{"compound": "Ga2AlSb3", "space_group": "I-4m2", "system": "+1.2% uniaxial strain along [100]", "method": "PET-OMat-S (machine-learned potential)", "volume [Å³ per atom]": 30.3}
{"compound": "Cd3HgS2Te2", "space_group": "P3m1", "method": "r2SCAN+rVV10+SOC", "volume [Å³ per atom]": 29.6}
{"compound": "Mg₄SSe₂Te", "space_group": "Pmm2, #25", "method": "WC", "volume [Å³ per atom]": 27.4}
{"compound": "AlNbO4", "space_group": "Pnc2", "method": "r2SCAN", "volume [Å³ per atom]": 10.1}
{"compound": "Ga2Se2S", "space_group": "Cm", "method": "HSE06+D3(BJ)", "volume [Å³ per atom]": 21.3}
{"compound": "Hf2ZrS6", "space_group": "Cm", "method": "vdW-DF", "volume [Å³ per atom]": 23.3}
{"compound": "Tl₂YLaTe₄", "space_group": "P2/m, #10", "method": "PET-MAD-S 1.6 (machine-learned potential)", "volume [Å³ per atom]": 36.8}
{"compound": "SiGe₇O₁₆", "space_group": "P1, #1", "method": "rigid-ion Morse (force field)", "volume [Å³ per atom]": 13.8}
{"compound": "PdPtRhNb", "space_group": "I4̄m2, #119", "method": "SevenNet-0 (machine-learned potential)", "volume [Å³ per atom]": 15.6}
{"compound": "CaBaAs₂", "space_group": "P6̄m2, #187", "method": "HSE06", "volume [Å³ per atom]": 31.5}
{"compound": "AlGaN₂", "space_group": "Pmmn, #59", "system": "-3% biaxial strain in the (100) plane", "method": "r2SCAN", "volume [Å³ per atom]": 8.4}
{"compound": "ScCu2Au2Sn", "space_group": "Imm2", "method": "r2SCAN", "volume [Å³ per atom]": 17.2}
{"compound": "In₄ZnCdO₈", "space_group": "R3m, #160", "method": "AM05", "volume [Å³ per atom]": 13.5}
{"compound": "GaZn₂CuTe₄", "space_group": "I4̄2m, #121", "system": "+1.6% biaxial strain in the (100) plane", "method": "r2SCAN", "volume [Å³ per atom]": 28.3}
{"compound": "CoCuSn4", "space_group": "P4/mmm", "method": "r2SCAN", "volume [Å³ per atom]": 20.5}
{"compound": "ScLiFr₂Br₂Cl₄", "space_group": "I4/mmm, #139", "method": "PET-MAD-S 1.6 (machine-learned potential)", "volume [Å³ per atom]": 29.5}